LDA gives NbRe3S4Se4 (Pm, No. 6) a calculated bandgap energy of 0.00 eV. GGA-PBE gives pyrochlore La2Ti2O7 (Fd-3m) (+3% biaxial strain in the (001) plane) a calculated bandgap energy of 2.52 eV. In experiments on unstrained La2Ti2O7 (monoclinic perovskite, P21), the band gap is 3.8 eV.